Formula; Case; Functional; Remark; Result
α-cristobalite SiO2(101) slab with a surface concentration of 4.9 F atoms per nm²; "etch step (*O)SiF3 + Cl(g) → *O• + SiClF3(g) (Cl• breaking the last Si-O back bond, from the Si side; once the site has reacted with 2 HF), 1.63 nm² supercell"; HSE06-D3(BJ)//r2SCAN+rVV10 with a CCSD(T) cluster correction; "this method missed its lab check on barriers; semilocal DFT tends to lower or remove radicals' barriers; without the halogen atom's spin-orbit coupling"; relative energy of the transition state, with the separated reactants as zero 1.89 eV
amorphous phase of La2Si2O7; reaction Si-O + H2 → Si-H + H-O of one molecule with one Si-O bond, for cleavage of one typical Si–O bond of length 1.61 Å, Si center bound to 4 O, departing O bound to 1 Si and 2 La, angles at O of 95° and 139° to the bond; r2SCAN+rVV10; "barely checked against measurements; a learned potential made the glass; other bonds change too; probably about 0.2 eV too low, to judge by coupled cluster on molecules; the search is unsure in glasses with a metal; the attacked bond doesn't fully break"; transition-state energy relative to the gas-phase molecule and pristine glass 2.56 eV
amorphous SiBCN (hydrogen content 8 at.%, cell composition Si28B24N54C8H10); reaction Si-N + CH3OH → Si-OCH3 + H-N of one molecule with one Si-N bond, averaged over 3 representative bonds; rev-vdW-DF2 on r2SCAN+rVV10 geometries; "barely checked against measurements; the glass is a bond-switching model; this glass's gap and easiest reactions may be those of defects; probably about 0.2 eV too low, to judge by coupled cluster on molecules; many such bonds gave no path; at some sites the attacked bond doesn't fully break"; "transition-state energy relative to the gas-phase molecule and pristine glass 2.66 eV; energy barrier relative to the most stable pre-reaction complex at the bond 2.72 eV"
(100)-oriented silicon (2×1 surface, 1 NH2 + 1 H on each dimer, all NH2 on one side of the dimer row); etch step (*Si)2(*SiH)Si(NH2) + HCl(g) → (*Si)2SiCl(NH2) + *SiH2 (HCl breaking the Si-Si dimer bond), cell area 1.18 nm²; HSE06-D3(BJ)//r2SCAN+rVV10 with a ωB97M-V cluster correction; "r2SCAN+rVV10 missed its lab check on barriers; a higher saddle may lie on the way"; "transition-state energy minus the sum of the isolated reactant energies 0.80 eV; Ea (reverse) 2.02 eV"
amorphous Si3N4 surface terminated with 4.3 NH2 and 4.3 NH per nm²; etch step (*N)3Si(NH2) + HF(g) + H2O(g) → (*N)2SiF(NH2) + *NH + H2O(g) (HF breaking the Si-N back bond, with H2O as the proton's relay), surface Si with pre-reaction bonds to N of 1.72, 1.75, 1.77 and 1.77 Å, of which the 1.77 Å one breaks, lateral cell area 1.16 nm²; rev-vdW-DF2//r2SCAN+rVV10; "r2SCAN+rVV10 missed its lab check on barriers; a higher saddle may lie on the way; a lower path may exist; its edge-sharing tetrahedra may be unusually reactive; one patch of a glass that a learned potential made; one site of one small amorphous model; the surface is metastable, as it has a lower form"; transition-state energy minus the sum of the isolated reactant energies 0.33 eV
hydrogenated amorphous SiC with 42 atomic percent hydrogen (simulated as Si40C44H60); reaction Si-C + H2S → Si-SH + H-C of one molecule with one Si-C bond, one representative site: d(Si–C) = 1.9 Å, attacked Si neighbors 4 C, leaving C neighbors 2 H + 2 Si, ∠Si–C–X = 106°, 108°, 109° from this bond; r2SCAN on r2SCAN+rVV10 geometries; "barely checked against measurements; the glass is a bond-switching model; other bonds change too; probably about 0.2 eV too low, to judge by coupled cluster on molecules; the highest of 2 saddles"; "transition-state energy relative to the gas-phase molecule and pristine glass 3.92 eV; energy barrier relative to the most stable pre-reaction complex at the bond 3.08 eV"
Si40O70 model of amorphous SiOₓ with x = 1.75; reaction Si-Si + NH3 → Si-NH2 + H-Si of one molecule with one Si-Si bond, at a 2.35 Å bond chosen as representative, where the Si under attack is bound to 3 O and 1 Si and the departing Si to 3 O and 1 Si, the latter's back bonds at 102°, 103° and 132° to the bond; PBE0-D3(BJ) on r2SCAN+rVV10 geometries; "barely checked against measurements; the glass is a bond-switching model; other bonds change too; probably about 0.2 eV too low, to judge by coupled cluster on molecules"; "transition-state energy relative to the gas-phase molecule and pristine glass 2.50 eV; energy barrier relative to the most stable pre-reaction complex at the bond 3.03 eV"
amorphous phase of As2Se3; reaction As-Se + HF → As-F + H-Se of one molecule with one As-Se bond, a single typical 2.41 Å bond between the attacked As (bound to 3 Se) and the leaving Se (bound to 2 As, bond angle 94°); r2SCAN on r2SCAN+rVV10 geometries; "barely checked against measurements; a learned potential made the glass; probably about 0.2 eV too low, to judge by coupled cluster on molecules; the highest of 2 saddles"; "transition-state energy relative to the gas-phase molecule and pristine glass 1.10 eV; energy barrier relative to the most stable pre-reaction complex at the bond 1.40 eV"